Computed values

Calculations on La3Ni2S6 [I4/mmm] (+1.2% biaxial strain in the (001) plane) with optB86b-vdW yield a density of states within about 0.4 eV of the Fermi level of 0.638 states/eV per atom.

Calculations on the vanadium tin selenide V₂Sn₃Se₁₀ [P-3m1] (pressurized to 8 GPa) with HLE17 yield a density of states within about 0.4 eV of the Fermi level of 0.397 states/eV per atom, a spin polarisation near the Fermi level of 63.83 % and a largest spin moment on one atom of 2.055 μB.

Calculations on the Co-Ni-Ta-Sn compound Co₆NiTa₂Sn₂ [P3m1] with DFT-LDA yield a density of states within about 0.4 eV of the Fermi level of 1.119 states/eV per atom.

With HSE12s, we obtain for the Fe-Cu-In compound FeCu₁₂In₃ [P4/mmm] (+3% [100] uniaxial strain) a density of states within about 0.4 eV of the Fermi level of 0.239 states/eV per atom, a spin polarisation near the Fermi level of -8.56 % and a largest spin moment on one atom of 3.554 μB.

Calculations on BaCrF6 [Fm-3m] (spins parallel) with HSE06 hybrid DFT (remark: doubtful: the run may have ended in a false, metastable or unconverged electronic or spin state) yield a density of states within about 0.4 eV of the Fermi level of 0.348 states/eV per atom, a spin polarisation near the Fermi level of 100 % and a largest spin moment on one atom of 1.708 μB.

Calculations on ZrNbMo₂Cr₄C₄ [I4mm] (pressurized to 5 GPa) with MS1 yield a density of states within about 0.4 eV of the Fermi level of 0.580 states/eV per atom.

With r2SCAN meta-GGA, we obtain for the Nb-Co compound Nb₁₅Co [Cmmm] (+0.8% [010] uniaxial strain) a density of states within about 0.4 eV of the Fermi level of 1.134 states/eV per atom, an energy relative to the unstrained cell of 0.226 meV/atom and a uniaxial stress, positive in tension of 0.645 GPa.

Calculations on MoRu4Al3 [Fmmm] with r2SCAN meta-GGA yield a density of states within about 0.4 eV of the Fermi level of 0.397 states/eV per atom.

With r2SCAN-L, we obtain for ordered Sr₀.₅Ca₀.₅Pt₃Ga₂ [P6/mmm] (remark: doubtful) a density of states within about 0.4 eV of the Fermi level of 0.248 states/eV per atom.

With r2SCAN+D3(BJ), we obtain for VMo₃SSe₇ [Pm] a density of states within about 0.4 eV of the Fermi level of 0.294 states/eV per atom.

Calculations on the iron tin selenide Fe₃SnSe₂ [P6₃/mmc] with rVV10 yield a density of states within about 0.4 eV of the Fermi level of 0.789 states/eV per atom, a spin polarisation near the Fermi level of -22.79 %, a largest spin moment on one atom of 2.677 μB, a magnetocrystalline anisotropy (positive for an easy axis) of -0.010 meV/atom, a magnetocrystalline anisotropy per volume (positive for an easy axis) of -0.085 MJ/m³ and an orbital moment of the most magnetic element of 0.070 μB.

With AM05, we obtain for the Ti-Ru-Pt-Zn compound TiRuPtZn [I-4m2] (at the lattice parameters of TiCoPtZn) a density of states within about 0.4 eV of the Fermi level of 0.182 states/eV per atom.

Calculations on VSn2TaTe7Se [Pm] with vdW-DF2 yield a density of states within about 0.4 eV of the Fermi level of 0.683 states/eV per atom.

With r2SCAN meta-GGA, we obtain for the iron aluminum germanide Fe₃AlGe₂ [P6/mmm] (magnetic ordering: ferromagnetic) a density of states within about 0.4 eV of the Fermi level of 0.441 states/eV per atom, a spin polarisation near the Fermi level of -20.84 % and a largest spin moment on one atom of 2.189 μB.

With DFT-LDA, we obtain for TaSi₅C₆ [P-4m2] a density of states within about 0.4 eV of the Fermi level of 0.204 states/eV per atom.

Calculations on the cobalt nickel oxide CoNi₅O₈ [F-43m] with r2SCAN meta-GGA (remark: doubtful: the cells may be in different spin or electronic states, so their differences needn't come from the stated change) yield a density of states within about 0.4 eV of the Fermi level of 0.802 states/eV per atom, a spin polarisation near the Fermi level of 23.52 % and a largest spin moment on one atom of 2.357 μB.

Calculations on Au₂Co₂TeO₆ [C2/m] (+4.5% biaxial strain parallel to (010)) with MS2 yield a density of states within about 0.4 eV of the Fermi level of 0.056 states/eV per atom, a spin polarisation near the Fermi level of 28.64 % and a largest spin moment on one atom of 2.675 μB.

With GGA-PBEsol, we obtain for the nickel palladium tin antimonide Ni₆Pd₂Sn₃Sb [Pmm2] a density of states within about 0.4 eV of the Fermi level of 0.650 states/eV per atom.

With r2SCAN+rVV10, we obtain for ordered ZrS₀.₅Te₁.₅ [P-3m1] a density of states within about 0.4 eV of the Fermi level of 0.215 states/eV per atom.

Calculations on the strontium rhodium tin arsenide SrRh₆Sn₃As [P-6m2] (under +4.5% shear between [11-20] and [1-100]) with r2SCAN meta-GGA yield a density of states within about 0.4 eV of the Fermi level of 0.427 states/eV per atom, an energy relative to the unstrained cell of 6.901 meV/atom and a shear stress of 2.761 GPa.

With DFT-LDA, we obtain for TaW2Mo3 [I4/mmm] a density of states within about 0.4 eV of the Fermi level of 0.477 states/eV per atom.

With N12, we obtain for AgCuHgGeSe₄ [Ama2] a density of states within about 0.4 eV of the Fermi level of 0.417 states/eV per atom.

With HSE06 hybrid DFT, we obtain for the Y-Ti-Au compound YTiAu₆ [P1] a density of states within about 0.4 eV of the Fermi level of 0.388 states/eV per atom.

Calculations on Co₆HfTaTiSi₆ [Fmm2] (pressurized to 15 GPa) with GGA-PBEsol yield a density of states within about 0.4 eV of the Fermi level of 0.496 states/eV per atom.

With GGA-PBEsol, we obtain for the palladium platinum nickel silicide PdPtNi₂Si₄ [P1] (ordering with P1 symmetry, 67% of pairs unlike) a density of states within about 0.4 eV of the Fermi level of 0.304 states/eV per atom and an energy relative to the Pm order of -1.582 meV/atom.

Calculations on La4FeCuCo2Ge8 [Cm] (at 5 GPa) with vdW-DF2 yield a density of states within about 0.4 eV of the Fermi level of 0.560 states/eV per atom.

With BLYP, we obtain for the Hf-Fe-Pb compound HfFePb [Pnma] (remark: doubtful: the average over energy may be far from the value at the Fermi level itself, and can even change the other way) a density of states within about 0.4 eV of the Fermi level of 0.828 states/eV per atom.

With r2SCAN+SOC, we obtain for the hafnium niobium tungsten carbide Hf₂Nb₂WC₅ [R3m] (ordering with R3m symmetry, 20% of pairs unlike) a density of states within about 0.4 eV of the Fermi level of 0.276 states/eV per atom.

With r2SCAN meta-GGA, we obtain for CoGa3 [P42/mnm] a density of states within about 0.4 eV of the Fermi level of 0.332 states/eV per atom.

With optPBE-vdW, we obtain for In5Ga3P8 [C2/m] a density of states within about 0.4 eV of the Fermi level of 0.463 states/eV per atom.

With GGA-PBEsol, we obtain for Si2CGe [Cmm2] (+3% uniaxial strain along [001]) a density of states within about 0.4 eV of the Fermi level of 0.084 states/eV per atom, an energy relative to the unstrained cell of 6.074 meV/atom and a uniaxial stress, positive in tension of 4.578 GPa.

With TASK, we obtain for the indium sulfide In₃S₄ [Fd-3m] (-1% biaxial strain parallel to (001)) a density of states within about 0.4 eV of the Fermi level of 0.334 states/eV per atom.